Calculated properties

| crystal | symmetry | system | functional | remark | result |
|---|---|---|---|---|---|
| 4H-CSi | - | N_i-N_i complex, 4H polytype, charge -2, on the C site with 4 Si at 1.88 to 1.90 Å, atom: C with 2 N at 1.44 Å and 2 Si at 1.82 Å, 1.4 Å from the defect | r²SCAN ΔSCF | such values missed their lab check | C 1s BE shift referenced to the same crystallographic site in the pristine host 0.45 eV; ΔE_B(C 1s) relative to the perfect-crystal C site average 0.43 eV; initial-state component of the carbon 1s XPS chemical shift, referenced to the same crystallographic site in the defect-free host 0.13 eV; final-state contribution to the C 1s core-level shift relative to the same site in the perfect crystal 0.32 eV |
| Ir(acac)(CO)2 adsorbed on Ir(211) precovered with 2.2 Si per nm² | - | 1.82 nm² cell, acac: acetylacetonate | rev-vdW-DF2 | this method missed its lab check on clean surfaces; it binds differently on the clean surface | adsorption energy penalty vs. the clean surface (positive = weaker binding) 0.98 eV |
| Ruddlesden-Popper phase Sr4Ti3O10 with 1 Ba substituted for Sr in a cell of 2 formula units | - | stress-free, space group Amm2, the ideal Ruddlesden-Popper cell's axes a ≤ b | GGA-PBEsol | the same calculation in PBEsol on the r2SCAN+rVV10 structure missed its lab check | high-frequency dielectric constant along a 5.79; high-frequency dielectric constant along b 5.79; high-frequency dielectric constant along c 5.54 |
| NbSi2 | P6222 | Zn_Nb, chemical potentials bounded by the elemental phases or spontaneous vacancy formation, competing compounds not considered | RPBE on r²SCAN geometries | not checked against measurements | heat of solution of bulk zinc at the Nb-rich limit 3.61 eV; heat of solution of bulk zinc at the Si-rich limit 2.04 eV |
| β-Si3N4(0001) surface terminated with 6.0 NH2 and 6.0 NH per nm² | - | band of the wag of NH2 bonded to Hf and Si (the lower in wavenumber of 2 such; one mode per cell) at the reacting site after the step N-HfCl2(NH2)* + NH3 → N-HfCl(NH2)2* + HCl (earlier: HfCl4 binds at N-H and loses Cl as HCl, then NH3 replaces the grafted group's Cl with NH2, releasing HCl), lateral cell size 1.5 nm² | r²SCAN+rVV10 | the product may have lower forms | weight of the assigned motion in the band 50 % |
| intermediate in the aqueous cleavage of the Si-O bond of Si-OH at a bridgehead of the cage Si(OSiH2O)3SiH (a cluster model of SiO2) by OH⁻ | - | 3 further explicit waters, etchant at 1 mol/L, associative path; at this point: adduct | B3LYP-D4/C-PCM | - | interatomic distance r(Si-O) for the bond to the departing group 1.691 angstrom |
| α-cristobalite SiO2(101) with a single-silanol density of 4.9 nm⁻² | - | band of the O-H stretch of weakly hydrogen-bonded OH bonded to Si (the higher in wavenumber of 2 such; one mode per cell) at the reacting site before the step Ga-O-H* + HfCl4 → Ga-O-HfCl3* + HCl (earlier: GaMe3 binds at O-H and loses Me as CH4, then H2O replaces the grafted group's Me with OH, releasing CH4 (twice)), lateral cell size 1.6 nm² | GGA-PBEsol | not checked against measurements; another conformer than in r2SCAN+rVV10 | per-cell infrared absorption intensity for light polarized normal to the surface 2.1 km/mol |
| amorphous InGaZnO4 with a surface OH density of 6.9 nm⁻² | - | band of the bend of OH bonded to Ga and In (one mode per cell) at the reacting site before the step O-H* + O-Si(SiCl3)Cl2* → (O)2Si(SiCl3)Cl* + HCl (earlier: Si2Cl6 binds at O-H and loses Cl as HCl; SiCl3 = trichlorosilyl), lateral cell size 1.2 nm² | GGA-PBEsol | such values missed their lab check in r2SCAN+rVV10; one small patch, and a learned potential made the glass | ω_harm 961 cm-1 |